Computed values

[HSE06] CsLiI2 [Immm], (001) surface, 8.6 Å film: electron affinity (EA) = 1.9 eV
[HSE06] Sn3GeS4Se4, neutral S-on-Se antisite (site 3 of 4) in a sheet, 36-atom cell: electron affinity (EA) = 5.3 eV
[LDA] (010) monoclinic AgScF4 surface [P2_1/c], 5.2 Å thick: electron affinity (EA) = 3.7 eV
[PBEsol] (010) monoclinic Al3InP3As surface [Cm], 9.9 Å thick: electron affinity (EA) = 4.6 eV